First-principles data

1. MgSiAs2 (space group Pna21): r²SCAN-L ΔHf -0.38 eV per atom
2. RuRh2Pt (space group I4/mmm, tetragonal): PBEsol near-Fermi-level density of states (DOS, window half-width ≈ 0.2 eV) 1.107 states/eV per atom, average band velocity magnitude at EF 4.708 10⁵ m/s, modulus of rigidity (Hill average) 182.1 GPa, VRH-averaged elastic modulus E 456.6 GPa, C11 488.8 GPa, C12 223.0 GPa